{"compound": "Ag2BeGeSe4", "space_group": "I-4", "method": "a search for surface states (r²SCAN)", "remark": "may differ on a face or cut of like energy; a learned potential puts a cut that couldn't be used 0.08 J/m² lower", "calculated semilocal surface band gap [eV]": 0.69}
{"compound": "Zn9In(CN2)10", "space_group": "P1", "system": "no spin", "method": "r2SCAN", "volume [Å³ per atom]": 13.4}